Calculated properties

In experiments on Sb2Se3 (Pnma), the formation enthalpy is -128.7 kJ/mol (298.15 K, weighted average of two determinations, calorimetry).
Q: What does OFR2 give for orthorhombic Sb2Se3 (Pnma)?
A: The ΔHf is -0.26 eV atom⁻¹.